First-principles data

compound & symmetry & method & shear modulus [GPa] & Young's modulus of elasticity [GPa] & Poisson's ratio σ & ρ$_{calc}$ [g/cm3] & bulk modulus [GPa] & universal elastic anisotropy index \\
\hline
monoclinic Ba$_{3}$Pt$_{2}$As$_{4}$ & C2/m, No. 12 & r2SCAN+rVV10 & 32.0 & 82.8 & 0.29 & 7.79 & 65.0 & 0.45 \\
monoclinic NH$_{4}$C$_{2}$HO$_{4}$ & P2$_{1}$/c, No. 14 & r2SCAN+rVV10 & 8.7 & 23.5 & 0.34 & 1.71 & 19.0 & 6.0 \\